Calculated properties

Q: What does r²SCAN give for an O atom (bonded to 2 In and 1 Zn; 1.68 Å from the defect) at interstitial H (charge -1; as a hydroxyl; nearest metals Ga at 2.5 Å, In at 2.6 Å, Zn at 2.8 Å, In at 3.0 Å and In at 3.1 Å) in low-density amorphous InGaZnO$_4$ (5.24 g/cm³) (remark: not checked against measurements; a learned potential made the glass; metals trap two of the electrons, and in HSE06 such forms are almost never as stable as charge +1; without the cell's charged background, about 0.2 eV higher per unit of positive charge; with the core hole its sign may differ)?
A: The initial-state O 1s binding-energy shift (relative to its element's mean in the defect-free film) is -0.29 eV and the initial-state O 1s binding-energy shift (relative to the same atom without the defect) is 0.26 eV.